Simulation summary

Compound, Space group, System, expt., Functional, Remark, Calculated band gap [eV]
ordered CdW₀.₅Mo₀.₅N₂, No. 187, -, -, PBEsol+DMFT, -, 0.00
ScV₅, No. 65, -, -, HSE03+SOC, -, 0.00
Nb₃Au₂, No. 139, [100] axis strained uniaxially by -1.5%, -, hybrid DFT (HSE06), -, 0.00
Ca₅B₃O₉F, No. 8, P = 6 GPa, -, DFT (PBEsol), -, 4.57
ScY2AlN4, P2/m, -, -, TASK, -, 1.14
ordered GeS₁.₅Te₀.₅, No. 31, -, -, DFT (LDA), -, 0.00
vanadium disilicide (VSi₂), No. 70, -1.5% isotropic strain within the (100) plane, "unstrained VSi2 (P6222): band gap 0 eV (a metal, no gap)", PBEsol+DMFT, -, 0.00
ZnAlPS, No. 160, -, -, DFT (r2SCAN), -, 2.56
HgMn₃Se₃Te, No. 156, -, -, DFT (LDA), not the ground state, 0.00
ordered CdS₀.₂₅Se₀.₂₅Te₀.₅, No. 156, -, -, hybrid DFT (HSE06), -, 0.98
CaTlSbBr₂Cl₄, No. 5, -, -, ωB97X, -, 7.84
Zn3Ag, Cmmm, on the lattice of Cd3Ag, "unstrained Ag0.25Zn0.75 (alloy, P63/mmc): band gap 0 eV (a metal, no gap)", DFT (LDA), -, 0.00
Sc₄Te₃, No. 166, -, -, hybrid DFT (HSE06), -, 0.00
BaCaSe2, P63/mmc, on the lattice of BaCaS2, -, WC, -, 1.32
ordered Cs₀.₅Rb₁.₅KAs, No. 156, [0001] axis strained uniaxially by -1%, -, hybrid DFT (HSE06), -, 0.54
AgNi2AlO4, I-42m, -, -, hybrid DFT (HSE06), "doubtful: the run may have ended in a false, metastable or unconverged electronic or spin state", 0.00
YNaSTe, No. 160, keeping the YInSTe lattice, -, hybrid DFT (HSE06), -, 2.15
Ba₂ZrTaO₆, No. 225, keeping the Ba₂TiTaO₆ lattice, -, hybrid DFT (HSE06), -, 0.00
hafnon (hafnium silicate), -, +1.5% isotropic strain within the (001) plane, unstrained HfSiO4 (amorphous): band gap 6.0 eV, hybrid DFT (HSE06), -, 7.02
AuPd₂Sn₂Sb, No. 166, -, -, HSEsol, -, 0.00
Ba2GeSe4, P21/m, -, -, DFT (r2SCAN), -, 1.90
AlB₂N₃, No. 156, -1% isotropic strain within the (112̄0) plane, -, GW (G₀W₀@r2SCAN), -, 4.78
P₂Te₅, No. 43, -, -, GW (G₀W₀@r2SCAN), -, 1.01
barium aluminum tantalate (Ba₂AlTaO₆), No. 225, -, -, AK13, -, 4.16
CrFePd₈Au₂, No. 69, -, -, hybrid DFT (HSE06), not the ground state, 0.00
BaCaIn2Al2Te8, P422, -, -, DFT (r2SCAN), -, 1.14
ordered Mg₀.₅Hg₀.₅O, No. 166, P = 12 GPa, -, DD-r2SCANH, -, 3.38
Pb2MgSnTe4, P2/m, -, -, TASK, -, 0.99
MgLa₂Y, No. 99, -0.8% isotropic strain within the (001) plane, -, SCAN, -, 0.00
SnGe₂C, No. 160, +2% isotropic strain within the (0001) plane, -, v2-sregTM, -, 0.00
W₈NbMo, No. 2, "-4.5% (001) biaxial strain, out-of-plane dimension fixed", -, AM05, -, 0.00
La₅YIn₂N₂, No. 139, -, -, WC, -, 0.00